Calculated properties

C13H16O3 in P21, #4
functional: HSE06 hybrid DFT
calculated energy band gap: 5.50 eV